Calculated properties

WC gives Na substituting for Sr (10-fold site) in Sr3TiO5 (I4/mcm) (1 in 12) a net spin moment of the cell of 1 μB and a largest spin moment on one atom of 0.236 μB.

DFT (PBEsol) gives ordered In0.5Ga0.5As0.5Sb0.5 (P4mm) a density of states within about 0.2 eV of the Fermi level of 0.362 states/eV per atom and a mean Fermi velocity of 8.315 10⁵ m/s.

DFT (PBEsol) predicts that Cd2SeTe2Zn (Cmc21) has a transverse speed of sound in a polycrystal of 1.711 km/s and an elastic Debye temperature of 184.5 K.

DFT (PBEsol) gives a neutral F interstitial in Lu6O12Ru (R-3) (38-atom cell) a density of states within about 0.4 eV of the Fermi level of 0.265 states/eV per atom, a spin polarisation near the Fermi level of 63.52 %, a net spin moment of the cell of 5 μB and a largest spin moment on one atom of 1.504 μB.

r2SCAN+SOC predicts that AuIrTi4 (110) (P4/mmm) (8.6 Å film) has a work function of 4.07 eV.

r2SCAN meta-GGA predicts that a Na atom occupying an In lattice site in NaCl-type indium(II) telluride (1 in 16) has a lattice constant a of 6.224 Å, a mean distance from the doped site to its 6 nearest neighbours of 3.138 Å and a change in volume per atom of -0.313 %.

r2SCAN+rVV10 gives the (001) surface of Cr2Rh5 (C2/c) (16.9 Å film) (remark: doubtful: it includes the strain energy of another functional's geometry) a surface energy of 2.18 J/m².

vdW-DF-C09 predicts that a sheet of PtNb2Te6 (C2/m) (2 layers) has a work function of 4.76 eV.

r2SCAN meta-GGA gives Pt6SiY2 (R-3m) a density of states within about 0.4 eV of the Fermi level of 0.333 states/eV per atom.

r2SCAN meta-GGA predicts that a Ga atom occupying a Cd lattice site in ordered Cd0.25Hg0.25Zn0.5S (Pm) (1 in 4) has a substitution energy of 0.85 eV.

HSE06 hybrid DFT gives C2Ge5PSi6Sn2 (Cm) (far pair) a density of states within about 0.4 eV of the Fermi level of 0.130 states/eV per atom.

MGGAC gives a two-dimensional (2D) nanosheet of H2ILa (R-3m) (1 layer) a hole mass (harmonic mean over directions) of 2.190 m_e.

r2SCAN meta-GGA gives the neutral Ta self-interstitial in C5TaTi5 (P-1) (33-atom cell, from the pure elements) a defect formation energy of 5.03 eV.

HSE03 gives MoNb11 (010) (Cmmm) (13.8 Å film) a calculated band gap of 0.00 eV.

vdW-DF-cx predicts that A15 PtTi3 has an energy of formation of -0.68 eV per atom.

LDA+U gives CrCs2F6Na (110) (Fm-3m) (12.2 Å film) a net moment of 0.30 μB per atom.